DFT results

| compound | space group | system | theory | defect formation energy of the +1 hydrogen interstitial at the valence band edge with respect to gaseous H2 [eV] |
|---|---|---|---|---|
| ordered In1.5Ga0.5O3 | Ia-3, no. 206 | hydrogen interstitial defect (H(i)) | r2SCAN, against HSE06's band edges | -1.76 |